Calculated properties

## Ga₂VO₄ (No. 91)
r2SCAN+U results
K_0: 202 GPa